ScInAlN3 (P3m1), -1.5% uniaxial strain along [1-100]; PET-MAD-S 1.6 (machine-learned potential); volume per atom 11 Å³/atom
CsHO (Cmc21), -1.5% biaxial strain in the (001) plane; LDA; lowest zone-center optical phonon frequency (negative if imaginary) 79.64 1/cm
HfS2 (Pca21); SCAN (remark: doubtful: it includes the strain energy of another functional's geometry); formation energy -1.7 eV per atom
AlGa3AsSb3 (Pmm2); PET-MAD-S 1.6 (machine-learned potential); bulk modulus B_0 54 GPa
Li2O (P42/mnm), -2.4% biaxial strain in the (110) plane; PBEsol; E_strain 8.130 meV per atom; average in-plane stress (tensile positive) -5.413 GPa
CuLuSe2 (P3m1); r2SCAN+SOC; calculated smallest direct gap 0.850 eV
Cu2SnGaP4 (I-4); BEEF-vdW; volume per atom 21 Å³/atom
Ta4AuIn3 (P4/mmm); r2SCAN; formation energy 0.1 eV per atom